First-principles data

[r2SCAN+rVV10] CaMn2SnO6 in R3, indium dopant on a tin site, sublattice concentration 1/4: substitution energy = 0.19 eV